First-principles data

When La2HfSe5 [Pnma, no. 62] is calculated with DFT (r2SCAN), the elastic stiffness C11 is 90.8 GPa, the elastic stiffness C12 is 62.7 GPa, the elastic stiffness C13 is 32.5 GPa, the elastic stiffness C22 is 136 GPa, the elastic stiffness C23 is 62.7 GPa and the elastic stiffness C33 is 109 GPa.

When AuZr6N4 [Cmcm, no. 63] is calculated with DFT (r2SCAN), the width of the hyperbolic frequency range is 0.00 eV and the absorptive part ε2 of the interband dielectric function averaged from 800 to 2500 nm is 41.

When Rh5CuAl6 [Immm, no. 71] is calculated with DFT (r2SCAN), the Vzz(Cu) is -0.46 ×10²¹ V/m², the ηQ(Cu) is 0.75, the unsigned quadrupole coupling constant (QCC) of Cu is 2.43 MHz and the max. NQR freq. (Cu) is 1.32 MHz.

We ran DFT (r2SCAN) on LiAgInF5 [C2/c, no. 15] and found that its electron DOS mass mde is 0.58 m_e, its Nc at 300 K is 1.1e+19 cm^-3, its energy separation between the two lowest conduction bands is 2.63 eV, its hole effective mass is 24 m_e, its m*_DOS,h is 22 m_e and its effective density of states in the valence band at 300 K is 2.5e+21 cm^-3.

We ran DFT (r2SCAN) on CrMn2Fe [P4/mmm, no. 123] and found that its magnetic moment is 1.00 Bohr magnetons per atom.

We ran hybrid DFT (HSE06) on TlNiCoCl6 [P312, no. 149] and found that its calculated Eg (direct) is 2.57 eV and its calculated band-gap energy (incl. SOC) is 2.44 eV.

We ran DFT (r2SCAN) on Nd2ScSi2 [P4/mbm, no. 127] (remark: 4f moments left out) and found that its logarithmic volume derivative of the magnetic moment is 2.74 and its incompressibility K is 78.6 GPa.

We ran r2SCAN+rVV10 on RaVSeS2 [Amm2, no. 38] and found that its DOS at EF with SOC is 0.44 per eV per atom.

When BaPdCl6 [C2/c, no. 15] is calculated with r2SCAN+rVV10, the electron DOS mass mde is 1.7 m_e, the Nc at 300 K is 5.8e+19 cm^-3, the energy separation between the two lowest conduction bands is 0.12 eV, the hole effective mass is 4.0 m_e, the m*_DOS,h is 10 m_e and the effective density of states in the valence band at 300 K is 8.2e+20 cm^-3.

We ran DFT (r2SCAN) on Hf2Au6Zn [C2/m, no. 12] and found that its atomic volume is 17.9 Å³/atom.

When Hf4Ti2C3S3 [C2/c] is calculated with DFT (r2SCAN), the Vzz(Ti) is 1.47 ×10²¹ V/m², the ηQ(Ti) is 0.35, the unsigned quadrupole coupling constant (QCC) of Ti is 8.78 MHz and the max. NQR freq. (Ti) is 1.86 MHz.

We ran r2SCAN+rVV10 on C16H11ClN2O4 [P-1, no. 2] and found that its Vzz(Cl) is 36.1 ×10²¹ V/m², its ηQ(Cl) is 0.26, its unsigned quadrupole coupling constant (QCC) of Cl is 71.4 MHz and its max. NQR freq. (Cl) is 36.1 MHz.

When NiRu3As4 [Pm, no. 6] is calculated with DFT (r2SCAN), the occupation n_3d per Ni atom is 8.8, the occupied Ni 3d band centre relative to EF is -2.23 eV, the occupation n_4d per Ru atom is 7.4, the occupied Ru 4d band centre relative to EF is -2.70 eV, the occupation n_4s per As atom is 1.6 and the occupied As 4s band centre relative to EF is -12.06 eV.

We ran r2SCAN+rVV10 on the 237Np Mössbauer spectrum of NpCl2F5 [P-1] and found that its neptunium isomer shift referenced to NpAl2 is -35 mm/s.

We ran DFT (r2SCAN) on Cs3EuSb2O6 [P-3m1, no. 164] and found that its Vzz(Sb) is -27.6 ×10²¹ V/m², its ηQ(Sb) is 0.00, its unsigned quadrupole coupling constant (QCC) of Sb is 362 MHz, its max. NQR freq. (Sb) is 109 MHz, its Vzz(O) is 8.34 ×10²¹ V/m² and its ηQ(O) is 0.06.

When La4FeSn [P-1] is calculated with DFT (r2SCAN), the formation energy per atom is -0.28 eV per atom.